DFT results

* amorphous HfO2 with 6.7 OH per nm², surface Hf atom (bonded to 7 O, and to Cl of the adsorbate; 3.3 Å below the adsorbate-free surface's top heavy atom) beside intact adsorbed SiMeCl3, coverage 0.84 per nm²: r2SCAN on r2SCAN+rVV10 geometries (remark: one small patch, and a learned potential made the glass; at best metastable, as a reacted form is lower; a bond of the surface opens) atoms-in-molecules (AIM) charge on Hf in the ground state 2.64 e, QTAIM charge of Hf in the presence of the core hole, including the hole's charge 2.77 e